DFT results

[RPBE//rev-vdW-DF2] Ru(chd)(CO)3 adsorbed on Ru(10-15) precovered with 11.8 H per nm², 1.69 nm² cell, chd: 1,3-cyclohexadiene (remark: the same calculation in rev-vdW-DF2 missed its lab check on clean surfaces; an adsorbed state may be short-lived; it may split as it lands; it binds differently on the clean surface): change in E_ads with respect to the pristine surface (positive = less strongly bound) = 2.56 eV